1. La1 Sr1 Te2 (space group P-3m1): r2SCAN magnetization M 0.00 μB/atom
2. Al2 As3 In1 (space group Cc): the RPA on the bulk modulus (on r2SCAN's orbitals) RPA bulk modulus 70.8 GPa